Computed values

- trigonal Ta2WS4Te2 [P3m1, no. 156]: rev-vdW-DF2 formation enthalpy -0.79 eV/atom
- hexagonal Ta4AuC2P [P-6m2, no. 187]: GGA-PBEsol formation enthalpy -0.67 eV/atom
- cubic IrRe3 [Pm-3m, no. 221]: GGA-PBEsol formation enthalpy -0.10 eV/atom
- rhombohedral AlB6P7 [R3, no. 146]: PET-OMat-S (machine-learned potential) formation enthalpy -0.33 eV/atom
- tetragonal HfTiAg [P4/mmm, no. 123]: LAK (remark: doubtful: it includes the strain energy of another functional's geometry) formation enthalpy 0.06 eV/atom
- monoclinic ordered WSe1.25S0.75 [Cm, no. 8]: GGA-PBEsol (remark: doubtful: it includes the strain energy of another functional's geometry) formation enthalpy -0.70 eV/atom
- monoclinic ZnN4H8Cl2 [C2/m, no. 12]: PET-OMat-S+D3(BJ) (machine-learned potential) formation enthalpy -0.52 eV/atom
- trigonal BaPbAu2As2 [P-3m1, no. 164]: AM05 formation enthalpy -0.51 eV/atom